r²SCAN on r²SCAN+rVV10 geometries run on a free-standing (110) film of 6 cation layers cut from rutile (P42/mnm) TiO2, 2×1 cell, bare, doped with 2 Y for Ti and 1 O vacancy per 38 Å² cell, dopants in the outermost cation layer (remark: the same calculation in r2SCAN+rVV10 missed its lab check; includes a lasting rearrangement of the host) finished: segregation energy relative to the middle of the film (negative = favorable) = -0.428 eV per Y
PBEsol on r²SCAN+rVV10 geometries run on (0001) slab in vacuum with 7 cation layers cleaved from bulk wurtzite GaN (space group P6_3mc), 2×2 cell of 35 Å², terminated by 3 OH⁻ (positive face) and 3 H⁺ (negative face), with 1 Ga replaced by Y in the surface cation layer at the positive face (remark: the same calculation in r2SCAN+rVV10 missed its lab check) finished: segregation energy relative to the middle of the film (negative = favorable) = -3.336 eV per Y
PBEsol on r²SCAN+rVV10 geometries run on T-phase (P42/nmc) ZrO2 (101) film with 6 layers of metal ions and vacuum on both sides, indexed on a 3.6 × 3.6 × 5.2 Å cell, with 2 H2O taken up on each face, doped with 2 Y for Zr and 1 O vacancy per 45 Å² cell, dopants in the outermost cation layer (remark: the same calculation in r2SCAN+rVV10 missed its lab check) finished: segregation energy relative to the middle of the film (negative = favorable) = -0.555 eV per Y